Calculated properties

## (11-20) Mg<sub>5</sub>SrP<sub>4</sub> surface (P-3m1), 8.4 Å slab
LDA results
electron affinity χ: 3.31 eV

## (100) perovskite bismuth indate surface (Pna2<sub>1</sub>), 6.0 Å slab
HSE06 results
electron affinity χ: 3.11 eV

## (100) ordered Cd<sub>0.4</sub>Zn<sub>0.6</sub>Se surface (I-4m2), 4.1 Å slab
HSE06 results
electron affinity χ: 3.30 eV

## (010) PbCuAsO<sub>4</sub> surface (P-1), 11.4 Å slab
WC results
electron affinity χ: 3.53 eV

## (010) HgCsBrI<sub>2</sub> surface (P2<sub>1</sub>/m), 16.8 Å slab
LDA results
electron affinity χ: 4.13 eV

## Bi2Se2Te, S substituting for Se (6-fold site) in a sheet, 1 in 14
r2SCAN+rVV10 results
remark: doubtful
electron affinity χ: 4.46 eV

## HgPH<sub>3</sub> (P2<sub>1</sub>/m), nanosheet, layer count 2
rVV10 results
electron affinity χ: 3.36 eV

## (001) VSi<sub>2</sub>O<sub>6</sub> surface (C2/c), 5.0 Å slab
PBEsol results
electron affinity χ: 4.92 eV

## ordered SnS<sub>0.5</sub>Se<sub>1.5</sub> (Cm), nanosheet, 1-layer-thick film
HISS results
remark: doubtful
electron affinity χ: 5.07 eV

## (110) SnAgSb surface (F-43m), 11.9 Å slab
TASK results
electron affinity χ: 4.11 eV

## (100) NaCsPo surface (P4/nmm), 8.0 Å slab
r2SCAN results
electron affinity χ: 2.16 eV

## (0001) beryllium oxide surface (P6<sub>3</sub>/m), 8.3 Å slab
r2SCAN results
electron affinity χ: 1.16 eV
experimental value: BeO (P63mc): electron affinity 1.5 eV